[DD-RSH-CAM] Si2CN4 [Aea2], Ce on C's site (remark: this charge state isn't settled): nearest-neighbour distance d_NN of Ce (neighbour: N), charge -4 = 2.00 Å, displacement of Ce from the lattice site in charge state -4 = 1.26 Å